First-principles data

PBEsol+DMFT predicts that the (0001) surface of Li2NiO2 (P-3m1) (14.8 Å film) has a largest long-lived d-shell local moment in the paramagnetic state of 1.891 μ_B and a largest unscreened (instantaneous) d-shell local moment of 1.918 μ_B.
PBEsol+DMFT gives MgRh2In (Fm-3m) a largest long-lived d-shell local moment in the paramagnetic state of 0.055 μ_B and a largest unscreened (instantaneous) d-shell local moment of 1.085 μ_B.
PBEsol+DMFT predicts that Zn substituting for Fe in Mg2Fe3P (R-3m) (1 in 12) (remark: not the ground state) has a largest long-lived d-shell local moment in the paramagnetic state of 1.523 μ_B and a largest unscreened (instantaneous) d-shell local moment of 2.161 μ_B.
PBEsol+DMFT gives a Sb_Ta center (site 2 of 2) in hexagonal CrTa3Se8 (No. 187) (1 of 9 replaced) (remark: not the ground state) a largest long-lived d-shell local moment in the paramagnetic state of 2.680 μ_B and a largest unscreened (instantaneous) d-shell local moment of 3.088 μ_B.
PBEsol+DMFT gives a neutral P vacancy (site 3 of 4) in Fe3CoP4 (Pm) (32-atom cell) a largest long-lived d-shell local moment in the paramagnetic state of 1.340 μ_B and a largest unscreened (instantaneous) d-shell local moment of 1.986 μ_B.
PBEsol+DMFT predicts that a (001) film of Mg2Pd4Sn3 (about 9 Å thick ({0001} on the underlying hexagonal axes)) has a largest long-lived d-shell local moment in the paramagnetic state of 0.018 μ_B, a largest unscreened (instantaneous) d-shell local moment of 0.617 μ_B and a quasiparticle mass enhancement of 1.006.
PBEsol+DMFT predicts that a (11-20) slab of rhombohedral AlCoTi2 (No. 160) (slab thickness = 5.7 Å) has a largest long-lived d-shell local moment in the paramagnetic state of 0.682 μ_B, a largest unscreened (instantaneous) d-shell local moment of 1.801 μ_B and a quasiparticle mass enhancement of 1.407.
PBEsol+DMFT gives a Zn_Cu center in stannite CFTS (1 of 8 replaced) (remark: not the ground state) a largest long-lived d-shell local moment in the paramagnetic state of 3.810 μ_B and a largest unscreened (instantaneous) d-shell local moment of 3.864 μ_B.
PBEsol+DMFT gives Zn substituting for In in FePd6In (P4/mmm) (1 in 4) a largest long-lived d-shell local moment in the paramagnetic state of 2.947 μ_B and a largest unscreened (instantaneous) d-shell local moment of 3.064 μ_B.
PBEsol+DMFT predicts that Sb substituting for Ta in L12 TaCo3 (Pm-3m) (1 in 8) has a largest long-lived d-shell local moment in the paramagnetic state of 0.230 μ_B and a largest unscreened (instantaneous) d-shell local moment of 1.447 μ_B.
PBEsol+DMFT gives the (11-20) surface of SrRuAlO6 (P312) (10.0 Å film) a largest long-lived d-shell local moment in the paramagnetic state of 0.834 μ_B and a largest unscreened (instantaneous) d-shell local moment of 1.794 μ_B.
PBEsol+DMFT gives a (110) slab of tetragonal Ga3Co2Mn (No. 123) (slab thickness = 7.8 Å) a largest long-lived d-shell local moment in the paramagnetic state of 3.152 μ_B and a largest unscreened (instantaneous) d-shell local moment of 3.386 μ_B.